First-principles data

| Formula | Space group | System | Theory | Remark | Result | lab value |
|---|---|---|---|---|---|---|
| tetragonal MnGaAl | #131 | neutral Ga-on-Mn antisite (GaMn), cell size N_atoms = 24 | DFT (PBEsol) | - | density of states within about 0.4 eV of the Fermi level 0.525 states/eV per atom; spin polarisation near the Fermi level 1.94 %; net spin moment of the cell 5.219 μB; largest spin moment on one atom 1.271 μB | - |
| hexagonal Co3N | #182 | F replacing N (FN), 1 of 6 replaced | PBEsol+DMFT | - | largest lasting moment of a d shell in the paramagnet 1.169 μB; largest instantaneous moment of a d shell 1.744 μB | - |
| tetragonal LuNbSi | #129 | - | r2SCAN-L | - | density of states within about 0.4 eV of the Fermi level 0.730 states/eV per atom | - |
| monoclinic Ti2Pt2Co3Cu | #6 | - | DFT (PBEsol) | - | net moment 0.26 μB per atom | - |
| Li6S2Se | I4/mmm | (101) surface, 11.9 Å film | hybrid DFT (HSE06) | - | ionization potential 5.70 eV | - |
| triclinic Sr3PdGa3 | #2 | neutral vacancy on the Ga sublattice (VGa) (next to 2 Ga), cell size N_atoms = 28 | r2SCAN+SOC | - | density of states within about 0.4 eV of the Fermi level 0.660 states/eV per atom | - |
| orthorhombic KCuS | #62 | Ni replacing Cu (NiCu), 1 of 8 replaced | r2SCAN+rVV10 | doubtful: it includes the strain energy of another functional's geometry | substitution energy 0.62 eV | - |
| cubic MgRuNiGa | #216 | (1 1 0) facet, thickness t = 10.5 Å | hybrid DFT (HSE06) | - | work function 4.28 eV | - |
| triclinic Bi2Se3 | #2 | - | DFT (PBEsol) | - | calculated widest gap near the Fermi level 0.815 eV; calculated gap between filled and empty levels 0.815 eV | Bi2Se3 (phase not stated): band gap 0.3 eV (bulk, approximate) |
| orthorhombic Co2CuAgAl4 | #21 | - | r2SCAN+rVV10 | - | density of states within about 0.4 eV of the Fermi level 0.154 states/eV per atom; energy of mixing from CoCuAl2 and CoAgAl2 in the Cmme structure 11.85 meV/atom | - |
| tetragonal Sr8Ca | #139 | (1 0 0) facet, thickness t = 12.4 Å | hybrid DFT (HSE06) | - | calculated band gap 0.00 eV | - |
| GeO2 | Ima2 | - | hybrid DFT (HSE06) | - | calculated widest gap near the Fermi level 5.649 eV; calculated gap between filled and empty levels 5.649 eV | GeO2 (rutile, P42/mnm): optical gap 5.35 eV (direct-allowed transition) |